DFT results

When CdMg₃O₄ (space group Cmmm) is calculated with HSE06 hybrid DFT, the calculated lowest direct bandgap is 4.095 eV. When Sr₂OI₂ (space group Ibam) ((100) in-plane biaxial strain of +2%, no out-of-plane cell relaxation) is calculated with r²SCAN+D4, the static εr is 11. When Tl₂O₂ClI (space group Pmm2) ((001) in-plane biaxial strain of +3.6%, no out-of-plane cell relaxation) is calculated with PBEsol+D3, the density of states within about 0.2 eV of the Fermi energy is 0.133 states/eV per atom. We ran optPBE-vdW on LaTi₂Ir₂ (space group Fmmm) and found that its density of states within about 0.4 eV of the Fermi energy is 0.925 states/eV per atom. We ran HSE06 hybrid DFT on Al₂BP₃ (space group I4̄m2) and found that its calculated Eg is 1.6 eV. When SrPtP₂ (space group P2/m) (in the SrPtAs₂ lattice) is calculated with GGA-PBEsol, the calculated Eg is 0.0 eV. When Ba₂SbZnN (space group P4/mmm) is calculated with HISS+SOC (remark: without LO-TO splitting), the highest phonon wavenumber at q = 0 (without LO–TO splitting) is 361 cm^-1. When CuTl₃Sb₂Te₂ (space group P4̄m2) is calculated with WC (remark: doubtful: it includes the strain energy of another functional's geometry), the formation energy from the elements is 0.1 eV per atom. We ran r2SCAN meta-GGA on KCuH₂ (space group C2/m) (uniaxially strained by +1% along [001]) and found that its V/N is 16 Å³/atom. When VW (space group Fd3̄m) is calculated with PET-OMat-S (machine-learned potential), the lowest q = 0 optical phonon frequency ν_opt (minus sign if imaginary) is 178.8 cm^-1. When MgFePt2 (space group P4/mmm) is calculated with r2SCAN meta-GGA, the magnetic moment per atom is 0.9 μB/atom. We ran r²SCAN+D3(BJ) on Hf₂ZrSiO₈ (space group I4̄) (remark: doubtful: it includes the strain energy of another functional's geometry) and found that its formation energy from the elements is -3.6 eV per atom. We ran SevenNet-l3i5+D3(BJ) (machine-learned potential) on Ge2SSe3 (space group Cm) (-3.6% biaxial strain in the (001) plane, other dimensions held) (remark: doubtful: it relaxed to a cell whose proportions differ from the given one's by over 8%) and found that its energy relative to the unstrained structure is 14.84 meV/atom and its ⟨σ∥⟩ (tension positive) is -2.678 GPa. We ran r2SCAN meta-GGA on GaAl₂N₃ (space group Imm2) (+1.5% strain along the [001] axis, no transverse cell relaxation) and found that its energy relative to the unstrained structure is 2.084 meV/atom and its longitudinal stress in uniaxial tension (+) or compression (−) is 4.445 GPa. We ran GGA-PBEsol on Pd₅Mg (space group Cmmm) and found that its V/N is 15 Å³/atom. When PdAuSn₄ (space group P4/mmm) is calculated with r2SCAN meta-GGA, the bulk resistivity × MFP, c direction is 11.30 10⁻¹⁶ Ω m².